an additional magnesium atom in the amorphous Nb2O5 matrix (charge +2, mean over cells' lowest sites) was studied in r2SCAN (remark: this method missed its lab check; a learned potential made the glass), where its distance from Mg to its nearest atom equals 2.05 Å.
Perfect 60° dislocation with an interstitial Mg at its core, in Si (elemental silicon) [Fd-3m, No. 227] (Burgers vector 1/2⟨110⟩, line along ⟨110⟩, glide plane (111), core structure: glide set, with a 5/7 ring and its core atoms paired along the line, one defect per 15.4 Å of line) was studied in r2SCAN, where its distance from Mg to its nearest atom (in the bulk, charge +2) equals 2.50 Å and its Löwdin charge of Mg (in the bulk, charge +2) equals 1.61 e.